Computed values

amorphous In-Ga-Zn oxide (In:Ga:Zn = 10:1:1), O atom (bonded to 4 In; 2.68 Å from the defect) at an O vacancy holding one H (charge -1; as H on metal; the missing O was bonded to 4 In; nearest metals In at 1.7 Å, In at 1.9 Å, In at 2.2 Å, In at 3.1 Å and In at 3.7 Å) by LAK on r2SCAN geometries (remark: such values missed their lab check; a learned potential made the glass; it may ionize in a larger cell; metals trap two of the electrons, and in HSE06 such forms are almost never as stable as charge +1) => C_Q (e²qQ/h) of ¹⁷O 1.36 MHz
non-crystalline InGaZnO4 formed by cooling at 3 kelvin per picosecond, O atom (bonded to 1 Ga and 2 Zn; 3.44 Å from the defect) at an O vacancy holding two H (charge +2; as one H on metal and a hydroxyl; the missing O was bonded to 2 In and 1 Ga; nearest metals Ga at 1.9 Å, In at 2.0 Å, In at 2.3 Å, Ga at 3.3 Å and Zn at 3.6 Å) by r2SCAN (remark: not checked against measurements; a learned potential made the glass; without the cell's charged background, about 0.2 eV higher per unit of positive charge; with the core hole its sign may differ) => initial-state O 1s core-level binding energy shift relative to the O average in the defect-free film -0.31 eV, O 1s BE shift (initial state only, same atom, defective minus pristine) -0.05 eV
cubic HfN (Fm-3m), molybdenum hopping between interstitial positions by r2SCAN => Bader charge on Mo at the saddle point -0.01 e, transition-state molybdenum magnetic moment 0.0 Bohr magnetons, defect relaxation volume in the saddle-point configuration 27.8 Å³, d_min(Mo-N) at the TS 2.07 Å, d_min(Mo-Hf) at the TS 2.26 Å
Al substituting for Cu at the coincidence interface of Al-terminated θ-CuAl2(001) with two sheets of graphene, 1 antisite per 1.08 nm² of interface, 3:20 coincidence of surface cells, twist angle 15°, in-plane strains of 3.5% and -0.4% in graphene by RPBE+D4 (remark: the same calculation in r2SCAN missed its lab check; an idealized interface, with no sites tried inside the graphene) => per-antisite change in the ideal work of separation (Rice–Wang), CuAl2 fracture surface, negative if embrittling 0.03 eV
reaction Al(CH3CH(CH2)CH3)2(CH2CHCH2)* → Al(CH3CH(CH2)CH3)2* + CH2CHCH2* on Al/Rh-terminated RhAl(110) by RPBE//rev-vdW-DF2 (remark: the barrier may be far too high, as the path may not begin at the reactant's lowest pose; the path may not begin at the reactant's pose; no saddle was found on the path) => apparent activation energy along the proposed path, relative to the reactant in the gas phase -0.30 eV
bare Mo(110), reaction [C8H17S]* + MoCl5 → Cl* + [C8H17S]MoCl4* at a full inhibitor layer of 1-octanethiol (bound by OctSH → C8H17S* + ½ H2; 5.9 per nm²), less one molecule per cell,, 1.54 nm² cell, gas at 10 Pa by transition-state theory on optB88-vdW//r2SCAN+rVV10 (remark: not checked against measurements; each molecule is taken to wait as the bound ion; from a constrained structure, not a true saddle; the adsorbed precursor is ionized, so this holds only at about one per cell; the rate leaves out the wait in a deeper state, so may be far too fast; the reference layer relaxed to a lower form; the top may be a constrained point on the way into the layer; with estimated vibrations) => log10 of the site-normalised net rate (s⁻¹) at 250 °C, parallel reactions not considered 0.4, log10 of the site-normalised net rate (s⁻¹) at 400 °C, parallel reactions not considered 0.3, log10 of the site-normalised net rate (s⁻¹) at 550 °C, parallel reactions not considered 0.1
adsorbed SiHF3 on Co/Si-terminated CoSi(100) by r2SCAN+rVV10//rev-vdW-DF2 (remark: the same calculation in rev-vdW-DF2 missed its lab check on binding energies; the slab's lower magnetic state isn't used) => harmonic ΔG_ads at 200 °C, 10 Pa -0.24 eV, harmonic ΔG_ads at 300 °C, 10 Pa 0.00 eV, harmonic ΔG_ads at 400 °C, 10 Pa 0.24 eV
4H-SiC, silicon-site cadmium (Cd_{Si}), 4H, hexagonal silicon site, -2 charge state, electron-phonon scattering neglected, isotropic average by r2SCAN + T-matrix and Boltzmann transport (remark: this method missed its lab check on dopants that give free carriers; the defect's scattering is probably a little low; rough, as it's largely extrapolated to long waves) => phonon thermal conductivity at 300 K and a defect density of 1 × 10²¹ cm⁻³ 55.9 W m-1 K-1
the gas-phase reaction InEt2(hmds) → InEt(hmds) + Et, hmds: bis(trimethylsilyl)amido by a collision-limit estimate on ωB97M-V//PBE0-D3(BJ) (remark: not checked against measurements) => log10 k∞ (s⁻¹), upper bound, 200 °C -6.8, log10 k∞ (s⁻¹), upper bound, 300 °C -2.0, log10 k∞ (s⁻¹), upper bound, 400 °C 1.3
CHC(C)O adsorbed on the Ir(211) surface by rev-vdW-DF2 => net adsorbate charge (Bader partitioning of the electron density) -0.65 e, ΔΦ_ads at an area of 1.09 nm² per adsorbate 0.34 eV, highest-frequency harmonic mode of the adsorbate 2972 cm⁻¹
CH3CHCHC(ads) → CH3CCHC(ads) + H(ads) on NiSi(111) with mixed Ni/Si termination by harmonic transition-state theory on RPBE//rev-vdW-DF2 => lg(k_fwd/s⁻¹) at 200 °C 5.9, lg(k_fwd/s⁻¹) at 300 °C 7.2, lg(k_fwd/s⁻¹) at 400 °C 8.1, 300 °C reverse rate constant per site at unit coverages, log10(k/s⁻¹) 2.3
the reaction Cu(acac)2* → Cu(CH3C(O)CHC(CH2)O)(acac)* + H* on Al-terminated θ-CuAl2(001) precovered with 5.5 C2H5 per nm², 1.83 nm² cell, acac: acetylacetonate by r2SCAN+rVV10//rev-vdW-DF2 (remark: the same calculation in rev-vdW-DF2 missed its lab check on clean surfaces' barriers; the surface itself rearranges; it may split as it lands; the layer rearranges into a higher form than its reference, and a lower one may exist) => Ea from the adsorbed reactant 1.13 eV
monoclinic ZrO2 (P2_1/c), oxygen-site nitrogen neighboring hydrogen at an interstitial site (N_{O}–H_{i}), charge +1, spin 1/2, on the O site with 3 Zr at a mean 2.09 Å, about C1 symmetry, nucleus: Zr with 6 O at 2.05 to 2.23 Å and 1 N at 2.37 Å, 2.37 Å from the atom with the most spin by r2SCAN on HSE06 geometries (remark: this charge is never the stable one; the isotropic part lacks core polarization; in a test radical the isotropic part was over 25% off the all-electron value) => anisotropic component (A∥ − A_iso)/2 of the ⁹¹Zr hyperfine tensor -4.22 MHz
dissociation of gaseous CH2NH2 into NH2 and CH2, parent molecule: aminomethyl radical by PBE0-D3(BJ)//ωB97X-D3(BJ) (remark: not checked against measurements) => dissociation energy at 0 K 4.37 eV
the gas-phase dissociative electron attachment e⁻ + Ta(OMe)4 → Ta(OMe)3⁻ + OCH3 by r2SCAN-D4//ωB97X-D3(BJ) (remark: not checked against measurements) => reaction threshold energy from thermochemistry at 0 K 4.21 eV
clean (001) face of TiSi2 in the C54 structure, surface Ti atom (bonded to 8 Si, and to C of the adsorbate; level with the adsorbate-free surface's top heavy atom) beside intact adsorbed W(CO)6, adsorption density 0.64 nm⁻² by r2SCAN on r2SCAN+rVV10 geometries (remark: the thin slab distorts; the surface is metastable, as it has a lower form; at best metastable, as a reacted form is lower) => ground-state q_Bader(Ti) 1.27 e, Bader charge on Ti in the core-hole state, including the charge of the hole 0.86 e
CH2CHCCH* dissociation to CH2CHCC* + H* at the (10-15) surface of ruthenium by optB88-vdW//rev-vdW-DF2 (remark: the same calculation in rev-vdW-DF2 missed its lab check) => Ea from the adsorbed reactant 0.27 eV, ETS − E(gas-phase reactant) -3.68 eV
freestanding Hf0.5Zr0.5O2 membrane with (110) faces and 2 cation layers, derived from the tetragonal P42/nmc polymorph, 2 O replaced (2 F for each) per 26 Å² surface cell per side, layer-by-layer Hf/Zr ordering, indices of the 3.6 × 3.6 × 5.2 Å bulk cell by r2SCAN+rVV10 (remark: not checked against measurements; the film left that phase as it relaxed, and what it became depends on the search) => cation sublattice layer spacing L1–L2 (L1 at the surface, both faces averaged) 2.818 Å
asymmetrical tilt grain boundary Σ3 (11-1)/(-1-15), rotation axis [1-10], in fcc Rh by LAK + Landauer transport (remark: the same calculation in r2SCAN missed its lab check) => areal resistance 0.329 fΩ m², mean electron reflection probability for incidence from the (11-1) grain 41.3 %, mean electron reflection probability for incidence from the (-1-15) grain 45.1 %, Landauer conductance divided by cross-sectional area 1.312 ×10¹⁵ S/m²
the gas-phase dissociative ionization e⁻ + MeCN → CMe + N⁺ + 2 e⁻, parent molecule: acetonitrile by r2SCAN-D4//ωB97X-D3(BJ) => reaction threshold energy from thermochemistry at 0 K 23.82 eV
Mo + La system (two neutral atoms in free space), lowest-energy electronic solution found, classical scattering integral over the repulsive part of the pair potential, energy as ECM by scalar-relativistic r2SCAN (remark: not checked against measurements) => σm at 100 eV 5.19 Å², σm at 300 eV 3.45 Å², σm at 1000 eV 1.94 Å², σm at 3000 eV 1.06 Å²
(100) boundary between ferroelectric domains with polarizations 180° apart in tetragonal PbTi0.500Zr0.500O3, one randomly disordered 180-site structure by r2SCAN+rVV10 (remark: not checked against measurements; the walls aren't all flat) => σDW 126 mJ/m², mean ΔEDW,mig (flat wall, single step) 30 mJ/m²
TiBr4 + HCl → TiBr3Cl + HBr (gas-phase protonolysis) by r2SCAN-D4//ωB97X-D3(BJ) (remark: the same calculation in ωB97M-V missed its lab check on transition metals' reaction enthalpies) => ΔH_rxn at 298 K -0.2 kJ/mol
amorphous In2O3, O atom (bonded to 4 In; to 3 In without the defect; 2.91 Å from the defect) at interstitial H (charge -1; as a hydroxyl; nearest metals In at 2.2 Å, In at 2.4 Å, In at 2.5 Å, In at 3.0 Å and In at 3.4 Å) by HSE06 on r2SCAN geometries (remark: such values missed their lab check; a learned potential made the glass; it may ionize in a larger cell; metals trap two of the electrons, and in HSE06 such forms are almost never as stable as charge +1) => C_Q (e²qQ/h) of ¹⁷O -4.45 MHz